Within r2SCAN, an In atom (with a share of the trapped electrons; neighbours O at 2.09, 2.13, 2.17 and 2.32 Å; nearest metal Ga at 2.59 Å; 1.65 Å from the defect) at an O vacancy (charge 0; the missing O was bonded to 3 In and 1 Ga; nearest metals In at 1.7 Å, Ga at 2.1 Å, In at 2.3 Å, In at 2.4 Å and Ga at 3.0 Å) in amorphous In-Ga mixed oxide with a molar In-to-Ga ratio of 1:2 (remark: not checked against measurements; a learned potential made the glass; with the core hole its sign may differ) is found to have an initial-state In 1s binding-energy shift (relative to its element's mean in the defect-free film) of 0.09 eV and an initial-state In 1s binding-energy shift (relative to the same atom without the defect) of 0.20 eV.
An O atom (bonded to 2 In and 1 Zn; 2.59 Å from the defect) at an O vacancy holding one H (charge -1; as H on metal; the missing O was bonded to 3 In and 1 Zn; nearest metals In at 2.2 Å, In at 2.2 Å, Zn at 2.3 Å, In at 2.3 Å and In at 3.1 Å) in amorphous In-Zn mixed oxide with a molar In-to-Zn ratio of 1:2 was studied in r2SCAN (remark: such values missed their lab check; a learned potential made the glass; it may ionize in a larger cell; metals trap two of the electrons, and in HSE06 such forms are almost never as stable as charge +1), where its quadrupole coupling C_Q of ¹⁷O equals 4.89 MHz and its field-gradient asymmetry η equals 0.40.
Sc_Hf-Si_Hf in hafnium oxide (Pca2_1) (charge 0, spin 1/2, about C1 symmetry, nucleus: Si with 6 O at 1.77 to 1.87 Å, part of the defect, 1.77 Å from the atom with the most spin) was studied in DD-PBE0 on HSE06 geometries (remark: a lower, rearranged state exists; the electron may be partly the host's own; the isotropic part lacks core polarization), where its isotropic ²⁹Si hyperfine coupling a equals 32.3 MHz and its axial ²⁹Si hyperfine coupling b (A∥ = a + 2b) equals -0.64 MHz.
CO adsorbed on Al-terminated NiAl(100) was studied in detailed balance with unit sticking on rev-vdW-DF2 (remark: this method missed its lab check on binding energies), where its log10 of the desorption rate constant in s⁻¹ (200 °C) equals -2.1, its log10 of the desorption rate constant in s⁻¹ (300 °C) equals 1.2 and its log10 of the desorption rate constant in s⁻¹ (400 °C) equals 3.5.
interstitial O in a stack of monoclinic HfO2(010) between TiN(001) electrodes with 3.7 more O per nm² (6.7 Å from the electrode's outer plane at interface 1, in the monoclinic HfO2, 9.4×10¹³ per cm²) was studied in LAK (remark: one site in one model), where its charge state at the electrode's Fermi level equals -2 e, its number of Bader electrons that the electrode gains from the defect equals -0.87 and its Bader charge of the O atom equals -1.38 e.
Within spin-polarized r²SCAN+rVV10 on geometries relaxed without spin, a shorted capacitor of polar (Pca21) HfO2 (001) between NiO2-ended LaNiO3(001) electrodes (8 cation planes thick, cubic perovskite LaNiO3 strained to fit the film, abrupt single-domain model, polarization counted from cubic fluorite) (remark: the same calculation in r2SCAN+rVV10 missed its lab check; the electrode is strained by up to 6.6%; an electrode reconstructed; sensitive to spin; a band edge is near the Fermi level in r2SCAN+rVV10, so carriers may spill into the film; includes any change in the interface's bonding) is found to have a change in the electron barrier on polarization switching (pointing away from the electrode minus toward it) of 0.11 eV.
Within RPBE//r²SCAN+rVV10, a neutral Ga atom on Si's site in bare Si(001)-(2×1) surface, biaxial strain −3.0% (slab model with a 2.22 nm² lateral cell) (remark: r2SCAN+rVV10 missed its lab check; may include the trapping of the dopant's carrier) is found to have a segregation energy from the ninth atomic layer to the top atomic layer (negative if favourable) of -0.81 eV, a segregation energy from the ninth atomic layer to the second atomic layer (negative if favourable) of -0.29 eV, a segregation energy from the ninth atomic layer to the third atomic layer (between the dimer rows) (negative if favourable) of -0.28 eV, a segregation energy from the ninth atomic layer to the third atomic layer (under a dimer row) (negative if favourable) of -0.29 eV, a segregation energy from the ninth atomic layer to the fourth atomic layer (between the dimer rows) (negative if favourable) of -0.17 eV and a segregation energy from the ninth atomic layer to the fourth atomic layer (under a dimer row) (negative if favourable) of 0.02 eV.
Within r2SCAN, the recoil ejection of Si from the surface of amorphous SiO2 with surface OH, after rearrangement (kick along the outward normal to the Si atom and not to its ligands, which has 4 Si-O bonds to the surface or its ligands and lies 2.57 Å below the highest atom, 1.45 nm² cell at 0 K) (remark: not checked against measurements; a learned potential made the glass) is found to have a frozen-atom removal energy (to take neutral Si far away with every atom frozen) of 21.07 eV.
Within PBEsol, an ordered alloy with W substituting for 1 of 16 Cu atoms in copper (Fm-3m) (Cu15W, no net charge, symmetry Im-3m, stretched along [110], other stresses zero) is found to have a true tensile stress (at 8.1% tensile strain) of 4.75 GPa, a true tensile stress (at 8.8% tensile strain) of 4.44 GPa and a true tensile stress (at 10% tensile strain) of 3.52 GPa.
A freestanding 1.76-nm-thick (100)-oriented thin film of triniobium aluminide (Pm-3n) (13 atomic layers, both faces Al/Nb-terminated, 300 K, current along the more conductive in-plane <100> axis, by projection on atomic spheres) was studied in r2SCAN (remark: magnetic here, unlike the bulk, perhaps spuriously; functionals differ widely on its moments), where its share of the ballistic conductance (layer 13 from the top, Al/Nb) equals 8.0 %.
Within LAK on r²SCAN geometries, an O atom (bonded to 3 Ga; 2.43 Å from the defect) at an O vacancy holding two H (charge 0; as two H on metals; the missing O was bonded to 3 Ga; nearest metals Ga at 1.7 Å, Ga at 1.9 Å, Ga at 2.3 Å, Ga at 3.3 Å and Ga at 3.4 Å) in amorphous Ga-Zn mixed oxide with a molar Ga-to-Zn ratio of 5:1 (remark: such values missed their lab check; a learned potential made the glass) is found to have a quadrupole coupling C_Q of ¹⁷O of 5.90 MHz.
The removal of one surface atom as ZrF(g) on F-covered ZrN(100) at a coverage of 1.2 F atoms/nm², starting from the clean surface (periodic surface cell, 0.84 nm² in area) was studied in RPBE//r²SCAN+rVV10 (remark: not checked against measurements; an upper bound), where its removal energy (at the easiest site found, with any ligands taken from the surface) equals 7.51 eV.
Within r²SCAN+rVV10, CH4 on the 2×1 reconstructed Si(100) surface terminated by one Br per dimer atom (0.85 intact molecules per nm²) is found to have a deformation energy of the surface of 0.00 eV, a deformation energy of the adsorbate of 0.00 eV, an interaction energy of the deformed adsorbate and surface of -0.13 eV, a nonlocal dispersion term of the adsorption energy of -0.08 eV, a zero-point energy change on adsorption of 0.02 eV and a highest harmonic wavenumber of the adsorbate of 3146 cm-1.
Within RPBE//r²SCAN+rVV10, the reaction O-H* + W(NtBu)2(NMe2)2 → O-W(NtBu)2(NMe2)* + HNMe2 (first ligand exchange) on a-InGaZnO4 slab with a surface OH concentration of 6.9 per nm² (simulation box cross-sectional area: 1.16 nm2) (remark: not checked against measurements; one patch of a glass that a learned potential made) is found to have an adsorption energy before reaction (negative if bound) of 1.71 eV, a reaction energy (from the separated reactants to the separated products) of 0.20 eV, a reaction energy (from the separated reactants to the separated products, at the best site found) of 0.37 eV, a reaction energy (from the separated reactants to the adsorbed products, before desorption) of 0.31 eV and a desorption energy of the gaseous product of -0.11 eV.
Within RPBE on r²SCAN geometries, Ga diffusion via vacancies in ditungsten carbide (P-31m) (occupying the W lattice site, associated with a missing W atom) (remark: not checked against measurements) is found to have a solute-vacancy binding energy (positive if they attract) of 0.73 eV.
Cr_C in silicon carbodiimide nitride (Aea2) was studied in HSE06 (remark: less sure for a partly filled d or f shell; the host's gap may be too narrow; this method missed its lab check), where its transition level above valence band (+1/0) equals 1.66 eV, its transition level below conduction band (+1/0) equals 4.13 eV, its transition level above valence band (0/-1) equals 3.58 eV, its transition level below conduction band (0/-1) equals 2.21 eV, its transition level above valence band (-1/-2) equals 4.35 eV and its transition level below conduction band (-1/-2) equals 1.43 eV.
gaseous Fe(PF3) (name: (trifluorophosphine)iron) was studied in binary-encounter-Bethe (BEB) theory on Hartree-Fock orbitals with an ωB97M-V threshold (remark: not checked against measurements; a ground state's spin is unsure), where its total electron-impact ionization cross section at 8 eV equals 0.507 Å² and its total electron-impact ionization cross section at 10 eV equals 1.18 Å².
K_i in 3R-molybdenum disulfide (R3m) was studied in HSE06 + a hydrogenic model with r²SCAN's band mass (remark: a lower state may be missing; this method missed its lab check), where its transition level above valence band (+1/0) equals 1.22 eV and its transition level below conduction band (+1/0) equals 0.08 eV.
an N DB with two Al back bonds and one Ga back bond near the Si3N4/Al0.25Ga0.75N interfaces on the polar faces (0.8 Å into the Al0.25Ga0.75N from interface 2, the N face, (000-1), of Al0.25Ga0.75N against Si3N4, total charge 0, reaction: N• + H2 → N-H + H) was studied in HSE06 (remark: one path at one site in one model; not checked against measurements), where its reaction energy from separated reactants to separated products equals -0.30 eV.
the gas-phase ligand exchange MoH2(EtCp)2 + Al(CH3)3 → MoH(EtCp)2(CH3) + AlH(CH3)2 was studied in PW6B95-D3(BJ)//ωB97X-D3(BJ) (remark: not checked against measurements), where its activation enthalpy at 298 K (from separated reactants, singlet path) equals 125.3 kJ/mol.
the second transition state in the aqueous cleavage of the In-O bond of In(OH)2(H2O)-OIn(OH)2(H2O) (a cluster model of In2O3) by HO2⁻ (keeping its O-O bond) (3 further explicit waters, etchant at 1 mol/L, a path on which the metal first binds the new group; at this point: H transfer) was studied in ωB97M-V/SMD//B3LYP-D4, where its In-O Wiberg bond order (bond to the leaving group) equals 0.37, its intrinsic atomic orbital charge on the central In equals 1.54 e and its intrinsic atomic orbital charge on the leaving O equals -0.91 e.
Within PBEsol, substitutional Re (Nb site) at the 1/2⟨111⟩ dislocation of screw character in niobium (Im-3m) (slip vector 1/2⟨111⟩, line sense along ⟨111⟩, one defect per 8.5 Å of dislocation length) is found to have a distance from Re to its nearest atom (at the core) of 2.70 Å, a Löwdin charge of Re (at the core) of 0.16 e, a distance of its best site from the core's centre of 8.9 Å and an excess Voronoi volume of its best site in the clean core of -0.6 %.
the reaction SiH3CH3* → CH3* + SiH3* on Si-terminated MnP-type RhSi(011) (axes b < a < c) precovered with 4.4 CH2CHCH2 per nm² (1.58 nm² cell) was studied in harmonic transition-state theory on r²SCAN+rVV10//rev-vdW-DF2 (remark: the same calculation in rev-vdW-DF2 missed its lab check on clean surfaces' barriers; the layer rearranges into a higher form than its reference, and a lower one may exist; the barrier may be too high, as the path starts above the reactants' lowest state), where its log10 of the backward rate constant in s⁻¹ (300 °C, per site at unit coverages) equals -26.4.
Sr_Ga in ordered Ga0.5Al0.5Sb (P-4m2) (chemically ordered alloy) was studied in r²SCAN+rVV10 with HSE06 band edges (remark: a further charge may be stable; this method missed its lab check), where its highest stable charge equals 0.00 e and its lowest stable charge equals -1 e.